First-principles data

[MS-PBEl] RuNiF6 [R-3], on the lattice of FeNiF6: total magnetic moment per atom = 0.50 Bohr magnetons per atom
[evGW0@r2SCAN] SrPbW2O8 [I-4]: calculated minimum direct band gap = 6.210 eV
[r²SCAN] Cu2HgSnSeS2Te [Cm]: DOS within ~0.2 eV of EF = 0.044 states/eV per atom, Hill-averaged shear modulus GH = 21.61 GPa, VRH Young's modulus = 57.95 GPa, Voigt-Reuss-Hill Poisson ratio ν_VRH = 0.341, isotropic aggregate VP = 3.820 km/s, aggregate shear-wave velocity VS = 1.877 km/s
[r2SCAN+D3(BJ)] MnPtO4 [C2/m] (remark: doubtful): electron band mass = 1.29 m_e
[GW (G₀W₀@r2SCAN)] Ba3As2Sb [P-62m], -2.4% biaxial strain in the (10-10) plane: calculated minimum direct band gap = 1.338 eV
[r²SCAN] ordered CaAl0.5Ga0.5N [P4mm]: reflectance R at λ = 589 nm = 19.41 %, RI at 589 nm = 2.191, optical constant k at λ = 589 nm = 0.833, RI at 193 nm = 1.522, optical constant k at λ = 193 nm = 1.337
[PBEsol] TaV2Ni6Hg3 [Cmmm]: B0 = 170 GPa
[PBEsol] indium(I) bromide (InBr) [Cmcm], -3% biaxial strain in the (010) plane: maximum first-shell Br–neighbour separation r_max = 3.138 Å, εzz (z normal to the (010) plane) = 2.827 %
[r2SCAN+SOC] KRb5Au2Br4 [C2/m] (remark: doubtful): hole effective mass (harmonic mean over directions) = 2.515 m_e
[PBEsol+DMFT] Ti2MnFe [P4/mmm], P4/mmm order with 33% unlike pairs: max. long-lived d moment (PM state) = 0.403 μB, largest instantaneous d-shell moment m_inst = 1.903 μB, mass enhancement factor = 1.398
[OFR2] V5Mo3 [P4/mmm]: calculated band gap = 0.00 eV
[r²SCAN] La2TiZnAs2O2 [P-4m2], +1.5% uniaxial strain along [100]: c-axis length = 9.190 Å, crystallographic density Dx = 6.135 g/cm^3, average nearest-neighbor distance = 2.464 Å, minimum distance from As to its nearest neighbors = 2.556 Å, maximum first-shell As–neighbour separation r_max = 2.577 Å, mean ε_trans = -0.424 %